Computed values

[r2SCAN+rVV10] monoclinic Ba3Si2As4 [C2/c], 300 K: phonon frequency at 50% of cumulative κ_lat (grain size 100 nm) = 48 cm^-1, phonon frequency at 90% of cumulative κ_lat (grain size 100 nm) = 103 cm^-1
[r2SCAN] rhombohedral ordered ZnSe0.5S0.5 [R3m], 600 K: phonon frequency at 50% of cumulative κ_lat (grain size 100 nm) = 61 cm^-1, phonon frequency at 90% of cumulative κ_lat (grain size 100 nm) = 114 cm^-1
[r2SCAN+rVV10] orthorhombic CaSn4Te5 [Immm], 300 K: phonon frequency at 50% of cumulative κ_lat (grain size 100 nm) = 55 cm^-1, phonon frequency at 90% of cumulative κ_lat (grain size 100 nm) = 93 cm^-1
[r2SCAN+U] rhombohedral ZnNiAl4O8 [R3m], 600 K: phonon frequency at 50% of cumulative κ_lat (grain size 100 nm) = 155 cm^-1, phonon frequency at 90% of cumulative κ_lat (grain size 100 nm) = 478 cm^-1
[r2SCAN] rhombohedral LiNO3 [R-3c], 300 K: phonon frequency at 50% of cumulative κ_lat (grain size 100 nm) = 108 cm^-1, phonon frequency at 90% of cumulative κ_lat (grain size 100 nm) = 200 cm^-1
[r2SCAN+rVV10] orthorhombic SrCaZnBi2 [Cmc21], 600 K: phonon frequency at 50% of cumulative κ_lat (grain size 100 nm) = 38 cm^-1, phonon frequency at 90% of cumulative κ_lat (grain size 100 nm) = 145 cm^-1
[r2SCAN+rVV10] tetragonal BaZnTiSe4 [P4/nbm], 300 K: phonon frequency at 50% of cumulative κ_lat (grain size 100 nm) = 42 cm^-1, phonon frequency at 90% of cumulative κ_lat (grain size 100 nm) = 105 cm^-1
[r2SCAN+U] monoclinic AgNiPd2O6 [C2/m], 300 K: phonon frequency at 50% of cumulative κ_lat (grain size 100 nm) = 142 cm^-1, phonon frequency at 90% of cumulative κ_lat (grain size 100 nm) = 277 cm^-1
[r2SCAN+U] 2H-CuFeO2 [P63/mmc], at 300 K: phonon frequency at 50% of cumulative κ_lat (grain size 100 nm) = 119 cm^-1, phonon frequency at 90% of cumulative κ_lat (grain size 100 nm) = 260 cm^-1
[r2SCAN] monoclinic Ca2Ta2O7 [C2/m], 600 K: phonon frequency at 50% of cumulative κ_lat (grain size 100 nm) = 54 cm^-1, phonon frequency at 90% of cumulative κ_lat (grain size 100 nm) = 309 cm^-1
[r2SCAN+rVV10] stannite Ag2CdSnS4, 300 K: phonon frequency at 50% of cumulative κ_lat (grain size 100 nm) = 46 cm^-1, phonon frequency at 90% of cumulative κ_lat (grain size 100 nm) = 125 cm^-1
[r2SCAN+U] monoclinic CuMn(PO4)2 [P21/m], 600 K: phonon frequency at 50% of cumulative κ_lat (grain size 100 nm) = 87 cm^-1, phonon frequency at 90% of cumulative κ_lat (grain size 100 nm) = 362 cm^-1